Calculated properties

HSE06 predicts that Ir2NiCu2Al5 (Cm) (on the lattice of Co2NiCu2Al5) has a theoretical VBM–CBM gap of 0.00 eV.
r2SCAN+D4 gives C2H8N4O3 (P2_1/c) (at 1.5 GPa) a theoretical VBM–CBM gap of 5.78 eV.
MACE-MPA-0 (machine-learned potential) predicts that ZrAuAg (I4mm) (remark: doubtful: the cell is unstable against strain in DFT) has a single-crystal elastic constant C11 of 132.8 GPa, a single-crystal elastic constant C12 of 137.5 GPa, a single-crystal elastic constant C13 of 107.2 GPa, a single-crystal elastic constant C33 of 263.6 GPa and a single-crystal elastic constant C44 of 51.66 GPa.
HSE06+D3 predicts that C20H16Br2 (P-1) has a cell parameter a of 4.419 Å, a lattice parameter b of 7.518 Å, a unit cell dimension c of 12.51 Å, a volumetric mass density of 1.707 g/cc, a mean nearest-neighbor separation of 1.180 Å and a distance from hydrogen to the closest atom in its first coordination shell of 1.082 Å.
LDA predicts that Cu2Cr3TaS8 (R-3m) (spins parallel) has an electronic density of states near the Fermi level (within about 0.4 eV) of 0.391 states/eV per atom, a spin polarization around the Fermi energy of 13.63 % and a largest atomic spin magnetic moment of 2.355 Bohr magnetons.
PET-OMat-S (machine-learned potential) predicts that Zr2Ta2NbNi (C2/m) has a formation energy of -0.06 eV atom⁻¹.
MACE-MPA-0 (machine-learned potential) gives SrCu3Ge4O12 (Im-3) (on the lattice of SrCu3Sn4O12) a longitudinal sound speed in the polycrystalline material of 4.427 km/s, a transverse sound velocity vt of the polycrystalline aggregate of 1.817 km/s and a Debye temperature (elastic) of 268.6 K.
PBEsol+DMFT gives Ti3Se2Te4 (P-6m2) a largest persistent d-electron local moment in the paramagnet of 0.081 Bohr magnetons, a largest instantaneous d-electron local moment of 1.509 Bohr magnetons and a mass enhancement m*/m of 1.103.
RPA@r2SCAN predicts that Ni2CuSn (P4/mmm) has a formation energy of -0.15 eV atom⁻¹.
PET-MAD-S 1.6+D3(BJ) (machine-learned potential) gives berndtite (SnS2) (P-3m1) (+3.6% shear strain between [1-100] and [11-20]) an E_strained − E_unstrained of 3.860 meV atom⁻¹ and a shear stress τ of 1.535 GPa.
PBEsol gives Cs2SrBe2F8 (R-3m) a volume per atom of 15.8 A^3/atom.
optB86b-vdW gives V2MoTe6 (C2/m) a theoretical VBM–CBM gap of 0.00 eV.
HSE06+D3 predicts that C2H6Hg (P2_1/c) (at 0.5 GPa) (remark: doubtful) has a mh* (harmonic average over directions) of 2.037 m₀.
r2SCAN+rVV10 gives Nb2SSeTe2 (P3m1) (P3m1 order with 20% unlike pairs) an electronic density of states near the Fermi level (within about 0.4 eV) of 0.705 states/eV per atom and an energy relative to the P3m1 ordering with 0% unlike pairs of -1.455 meV atom⁻¹.
PBEsol gives Cs2PbHgCl6 (Fm-3m) (-3.6% uniaxial strain along [111]) a mh* (harmonic average over directions) of 0.444 m₀, an E_strained − E_unstrained of 2.725 meV atom⁻¹ and an axial stress under uniaxial loading (tensile positive) of -0.700 GPa.
N12 gives Hg5CdS3Se3 (P3m1) a formation energy of -0.19 eV atom⁻¹.
MACE-MPA-0+D3(BJ) (machine-learned potential) predicts that Mg2SnSiN4 (I-4) (-1.5% biaxial strain in the (001) plane) has a volume per atom of 12.2 A^3/atom.
PBEsol predicts that Cu5Zn4In (P4/mmm) (-1.6% uniaxial strain along [110]) has a volume per atom of 13.0 A^3/atom.
LDA gives BaCaSi4 (P6/mmm) (remark: doubtful: it includes the strain energy of another functional's geometry) a formation energy of -0.44 eV atom⁻¹.
PBEsol gives In3AlSb4 (Fmm2) (remark: doubtful: the gap is so narrow that the bands may be crossed or inverted) a theoretical VBM–CBM gap of 0.08 eV.
r2SCAN gives D022 Pd3In (-1.5% uniaxial strain along [100]) an electronic density of states near the Fermi level (within about 0.2 eV) of 0.400 states/eV per atom, a Fermi velocity averaged over the Fermi surface of 6.626 10⁵ m/s, an E_strained − E_unstrained of 1.134 meV atom⁻¹ and an axial stress under uniaxial loading (tensile positive) of -1.393 GPa.
BEEF-vdW gives ScHfZr6 (P-6m2) an electronic density of states near the Fermi level (within about 0.2 eV) of 0.755 states/eV per atom.
PBEsol+DMFT predicts that Ca2CoNi3 (C2/m) (+2.4% uniaxial strain along [010]) has a largest persistent d-electron local moment in the paramagnet of 0.690 Bohr magnetons, a largest instantaneous d-electron local moment of 1.464 Bohr magnetons and a mass enhancement m*/m of 1.944.
CHGNet 0.3.0 (machine-learned potential) gives Ga5P3As2 (C2) (-2% biaxial strain in the (010) plane) a volume per atom of 21.6 A^3/atom.